{"compound": "V3GaC2", "space_group": "P63/mmc", "system": "(10-10) surface", "method": "PBEsol", "surface energy per unit area [J/m^2]": 2.20}
{"compound": "Ni₂CaGe₂", "space_group": "I4/mmm", "method": "r2SCAN", "spin polarization P of the electric current (P < 0 for minority spin) [%]": 0.00, "lowest plasma frequency ω_p along any direction [eV]": 5.27, "free-carrier plasma frequency along the direction where it is highest [eV]": 5.27, "resistivity–MFP product [10⁻¹⁶ Ω m²]": 9.9, "resistivity × electron MFP, best axis [10⁻¹⁶ Ω m²]": 9.2, "ρλ figure of merit along the least favorable axis [10⁻¹⁶ Ω m²]": 11.7}